With rev-vdW-DF2, we obtain for H2 adsorbed on Ru(0001) precovered with 1.3 dmbd per nm² (1.59 nm² cell, dmbd: 2,3-dimethylbutadiene) a nearest surface Ru distance from adsorbate H of 1.72 Å and a d(H–H) in the adsorbate of 0.95 Å.